Computed values

At the TM level, Pb2Sn3HgTe6 (No. 12) (under uniaxial strain of -2.4% in the [010] direction) shows an electronic density of states near the Fermi level (within about 0.4 eV) of 0.305 states/eV per atom. According to HSE06, Mo6Ru7 (R-3m) (on the lattice of Mo6Co7) has an electronic density of states near the Fermi level (within about 0.4 eV) of 0.722 states/eV per atom. At the PBEsol level, Ni5Cu3In4 (No. 156) shows an electronic density of states near the Fermi level (within about 0.4 eV) of 0.557 states/eV per atom. At the HSE06 level, W3Si5C8 (No. 156) shows an electronic density of states near the Fermi level (within about 0.4 eV) of 0.267 states/eV per atom. At the rev-vdW-DF2 level, GeSn3S7Te (No. 156) shows an electronic density of states near the Fermi level (within about 0.4 eV) of 0.219 states/eV per atom. According to r2SCAN+rVV10, CoPtSe4 (No. 1) has an electronic density of states near the Fermi level (within about 0.4 eV) of 0.353 states/eV per atom and a ΔE relative to the P2/m configuration of 0.074 meV/atom. At the HSE12s level, Mg8Pt4Pd2ZnIn (P2/m) shows an electronic density of states near the Fermi level (within about 0.4 eV) of 0.272 states/eV per atom. According to optB88-vdW, B2NP (P3m1) has an electronic density of states near the Fermi level (within about 0.4 eV) of 0.181 states/eV per atom. According to r2SCAN, Ti4NO (No. 109) has an electronic density of states near the Fermi level (within about 0.4 eV) of 0.528 states/eV per atom. At the PBEsol level, Ni7Ge4 (No. 44) shows an electronic density of states near the Fermi level (within about 0.4 eV) of 0.523 states/eV per atom. According to r2SCAN, SrCu2O3 (No. 59) ((010) in-plane biaxial strain of -0.8%) has an electronic density of states near the Fermi level (within about 0.4 eV) of 0.294 states/eV per atom. At the MS-PBEl level, ordered V3Al0.5Ga0.5 (No. 115) shows an electronic density of states near the Fermi level (within about 0.4 eV) of 1.249 states/eV per atom, a spin polarization near the Fermi level of -10.94 % and a largest local magnetic moment (spin contribution) of 0.635 Bohr magnetons. At the OFR2 level, Zr3IrCo2 (No. 164) (remark: not the ground state) shows an electronic density of states near the Fermi level (within about 0.4 eV) of 0.675 states/eV per atom, a spin polarization near the Fermi level of 28.13 % and a largest local magnetic moment (spin contribution) of 1.397 Bohr magnetons. According to r2SCAN, Nb2Pd2GeSi (Pmc21) has an electronic density of states near the Fermi level (within about 0.4 eV) of 0.535 states/eV per atom, an isotropic shear modulus μ (Hill approximation) of 77.94 GPa, a Young's modulus E in the Hill approximation of 206.6 GPa, a ν_VRH of 0.325, a speed of sound (longitudinal, polycrystalline) of 5.805 km/s and a shear sound speed (polycrystalline) of 2.953 km/s. At the PBEsol level, Zr8Au2GaPd (No. 89) shows an electronic density of states near the Fermi level (within about 0.4 eV) of 1.224 states/eV per atom. According to vdW-DF, Ba4CuAgAu2O8 (No. 139) (at a pressure of 5 GPa) (remark: doubtful: the average over energy may be far from the value at the Fermi level itself, and can even change the other way) has an electronic density of states near the Fermi level (within about 0.4 eV) of 0.639 states/eV per atom. According to optB88-vdW, VS3 (No. 2) has an electronic density of states near the Fermi level (within about 0.4 eV) of 0.313 states/eV per atom and a largest local magnetic moment (spin contribution) of 1.029 Bohr magnetons. According to r2SCAN, Fe3In4 (No. 12) has an electronic density of states near the Fermi level (within about 0.4 eV) of 0.589 states/eV per atom and a largest local magnetic moment (spin contribution) of 2.705 Bohr magnetons. At the AM05 level, Si5S6 (C2/m) (+1.6% uniaxial strain along [100], other dimensions held) shows an electronic density of states near the Fermi level (within about 0.4 eV) of 0.304 states/eV per atom. According to MS-PBEl, TiMn2Pt (No. 123) (up-up-down-down antiferromagnetic order) has an electronic density of states near the Fermi level (within about 0.4 eV) of 1.037 states/eV per atom and a largest local magnetic moment (spin contribution) of 3.226 Bohr magnetons. According to HSE06, Zr2WNb2C5 (R-3m) has an electronic density of states near the Fermi level (within about 0.4 eV) of 0.221 states/eV per atom. At the WC level, Ti2Co8Zn3InGa2 (No. 139) shows an electronic density of states near the Fermi level (within about 0.4 eV) of 0.515 states/eV per atom. According to r2SCAN, HfTi2Zn2Al2 (No. 12) ((001) in-plane biaxial strain of +0.75%) (remark: doubtful: the average over energy may be far from the value at the Fermi level itself, and can even change the other way) has an electronic density of states near the Fermi level (within about 0.4 eV) of 0.697 states/eV per atom. At the PBEsol level, Co2Ni3PtSn6 (Pm) shows an electronic density of states near the Fermi level (within about 0.4 eV) of 0.422 states/eV per atom.